First-principles data

C1 N2 Nb2 Zr1 (P-3m1), (10-10)-oriented surface, 5.5 Å film by r2SCAN => mean distance to the nearest neighbour 2.037 Å, distance between the film's outermost nuclei 4.228 Å, shortest distance between two atoms 2.021 Å